Simulation summary

r2SCAN+rVV10 gives a Mg (0001)/Na2S (111) stack (remark: this method failed a lab check: work of separation) an ideal work of separation of 0.309 J/m2.

r2SCAN+rVV10 predicts that P63/mmc V2GaC(0001) on I4/mmm Ba2ZrO4(001) (remark: this method failed a lab check: work of separation) has an ideal work of separation of 1.04 J/m2.

r2SCAN+rVV10 with HSE06 band edges predicts that LiAlSi (110) on top of MgTe2 (110) has a valence band offset (film relative to the substrate) of 1.32 eV and a conduction band offset (film relative to the substrate) of 0.0395 eV.

r2SCAN+rVV10 predicts that a NbRu (101)/cubic TaN (100) stack has an ideal work of separation of 4.00 J/m2, a d_min (film–substrate) of 2.17 Å and a ΔΦ (film relative to the substrate) of 1.32 eV.